DFT results

gaseous Zr(OiPr)2, name: diisopropoxozirconium / ωB97M-V//ωB97X-D3(BJ) (remark: a ground state's spin is unsure; spin-contaminated) / singlet–triplet splitting ΔE_ST (triplet minus singlet, no ZPE) 0.13 eV
gaseous IrCl(OH)⁺, singlet, cation of: chloro(hydroxo)iridium / PBE0-D3(BJ)//ωB97X-D3(BJ) (remark: a ground state's spin is unsure) / singlet–triplet splitting ΔE_ST (triplet minus singlet, no ZPE) 0.02 eV / electronic energy of the quintet relative to the singlet -0.07 eV
gaseous AsClBr⁻, singlet, anion of: bromochloroarsenic / r2SCAN-D4//ωB97X-D3(BJ) (remark: a ground state's spin is unsure) / singlet–triplet splitting ΔE_ST (triplet minus singlet, no ZPE) -0.08 eV
gaseous OsOF3⁻, singlet, anion of: trifluorooxoosmium / ωB97M-V//ωB97X-D3(BJ) / singlet–triplet splitting ΔE_ST (triplet minus singlet, no ZPE) 0.22 eV